Simulation summary

C24H20N6O2 [P-1, No. 2]
functional: r2SCAN+rVV10
electrons per atom (filled shells, C 2p): 2.6
band centre from the valence band top (filled shells, C 2p): -5.56 eV
electrons per atom (filled shells, H 1s): 0.6
band centre from the valence band top (filled shells, H 1s): -6.55 eV
electrons per atom (filled shells, O 2p): 4.7
band centre from the valence band top (filled shells, O 2p): -4.84 eV